Computed values

Calculations on interstitial S in Ta2N (P-31m) (another low site, S next to 6 Ta and 1 N, host N displaced off the lattice sites, 2.07 Å from the nearest ideal Ta site) with PBEsol on rescaled r2SCAN geometries (remark: not checked against measurements; the lowest interstitial has a host atom off its site, which may take a high barrier to reach) yield an energy above the r2SCAN ground-state configuration (S coordinated by 6 Ta and 1 N, host N displaced from its lattice position, ZPE not included) of 0.04 eV.
Calculations on interstitial S in TiSi2 (Fddd) (another low site, S takes a site of Si and pushes that atom out, S next to 5 Ti and 6 Si, host Si displaced off the lattice sites, 0.04 Å from the nearest ideal Si site) with RPBE on rescaled r2SCAN geometries (remark: not checked against measurements; the lowest interstitial has a host atom off its site, which may take a high barrier to reach) yield an energy above the r2SCAN ground-state configuration (S coordinated by 5 Ti and 4 Si, host Si displaced from its lattice position, ZPE not included) of 0.08 eV.